First-principles data

compound, symmetry, case, functional, remark, result
Ca-Cu compound Ca3Cu2, No. 127, "point defect Sc(Ca) (6-fold site), substitution level 1/18", rev-vdW-DF2, doubtful: it includes the strain energy of another functional's geometry, substitution energy 0.31 eV
Zn8SSe7, Cm, "neutral S-on-Se antisite (site 5 of 5), 32-atom cell", HSE06, -, calculated widest gap near the Fermi level 2.472 eV; calculated gap between filled and empty levels 2.472 eV